Calculated properties

Formula	Case	Functional	Remark	Result
(101̄0)-oriented GaN with one Ga–OH bond per surface Ga and one N–H bond per surface N	etch step *NH + HF(g) → F (on 1 Ga) + *NH-H (HF splitting its H-F bond), supercell cross-section 0.99 nm²	HSE06-D3(BJ)//r2SCAN+rVV10	not checked against measurements	intrinsic activation barrier (referenced to the adsorbed reactants) 1.95 eV; saddle-point energy relative to the separated-reactant asymptote 1.17 eV; reverse barrier height 0.33 eV
Si(001)-(2×1):Cl	reaction P(SiH3)3(g) + Cl* → P(SiH3)2* + SiH3Cl(g) (exchange with a surface group; the two bonds swap partners) at a surface Si atom, slab area 2.36 nm² per cell	HSE06-D3(BJ)//r2SCAN+rVV10 with a ωB97M-V cluster correction	not checked against measurements	transition-state energy above the adsorbed reactants 1.34 eV; saddle-point energy relative to the reactant asymptote 0.93 eV; reverse activation energy relative to the adsorbed products 0.84 eV
α-quartz SiO₂(101̄0) with 7.6 × 10¹⁴ vicinal silanols cm⁻²	etch step (*O)3Si(OH) + HF(g) → (*O)2SiF(OH) + *OH (HF breaking the Si-O back bond, with a neighbouring group of the surface as the proton's relay), supercell cross-section 1.31 nm²	rev-vdW-DF2//r2SCAN+rVV10	r2SCAN+rVV10 missed its lab check on barriers	intrinsic activation barrier (referenced to the adsorbed reactants) 2.16 eV; saddle-point energy relative to the separated-reactant asymptote 1.53 eV; reverse barrier height 1.60 eV
otherwise clean germanium (001)-(2×1) surface	reaction CH3* + H* → CH4(g) (recombinative desorption) at facing atoms of two dimer rows (Ge-CH3 and Ge-H), periodic surface cell, 2.56 nm²	RPBE//r2SCAN+rVV10	r2SCAN+rVV10 missed its lab check on barriers	activation energy Ea 1.91 eV; reverse activation energy from the adsorbed products 1.95 eV
fluorinated wurtzite ZnO(10-10), with 11.9 F per nm²	ligand transfer F* + SiF2Cl2 → Cl* + SiF3Cl, which hands Cl to a top Zn atom (originally bonded to 4 F and 1 O), 1.34 nm² cell	RPBE//r2SCAN+rVV10	r2SCAN+rVV10 missed its lab check on barriers; the surface is metastable, as it has a lower form	ΔE‡ relative to the adsorbed state 0.71 eV; saddle-point energy relative to the separated reactants 1.05 eV; reverse activation energy from the adsorbed products 1.55 eV; highest overall barrier between any state and a later state, with the desorption step counted 1.05 eV
Si0.5Ge0.5(100)-(2×1), with one H on each dimer atom	etch step (*Ge)(*Si)(*SiH)GeH + HCl(g) → (*Ge)(*Si)GeHCl + *SiH2 (HCl breaking the Ge-Si dimer bond), at the Ge that starts bonded to H at 1.54, Si at 2.40, Si at 2.46 and Ge at 2.44 Å, whose 2.46 Å bond breaks, 1.22 nm² cell	rev-vdW-DF2//r2SCAN+rVV10	r2SCAN+rVV10 missed its lab check on barriers; a lower path may exist; one random arrangement of the alloy	intrinsic activation barrier (referenced to the adsorbed reactants) 1.35 eV; saddle-point energy relative to the separated-reactant asymptote 1.14 eV; reverse barrier height 1.82 eV; overall reaction barrier, taken as the greatest climb from any state to one after it 1.35 eV
bare Pt(111) facet	reaction SiH2Cl* → SiH2* + Cl* (further dissociation; following SiH2Cl2 → SiH2Cl* + Cl*; the grafted Si is bonded to one Pt of the surface), periodic surface cell, 1.07 nm²	r2SCAN+rVV10	not checked against measurements; its electronic state is in doubt	activation energy Ea 0.41 eV; activation energy of the reverse reaction 0.34 eV
hydroxylated α-Al2O3(0001), with 15.3 bridging OH per nm²	reaction O-H* + (O)2Ta(NtBu)(NEt2)* → (O)3Ta(NtBu)* + HNEt2 (later ligand exchange; following O-H* + Ta(NtBu)(NEt2)3 → O-Ta(NtBu)(NEt2)2* + HNEt2 and then O-H* + O-Ta(NtBu)(NEt2)2* → (O)2Ta(NtBu)(NEt2)* + HNEt2; the grafted Ta is bonded to two O and one OH of the surface), 1.37 nm² cell	r2SCAN+rVV10	this method missed its lab check on barriers	Ea 0.26 eV; reverse activation energy relative to the adsorbed products 0.72 eV; overall barrier height including desorption, max(Ej − Ei) over all states i and later states j 1.07 eV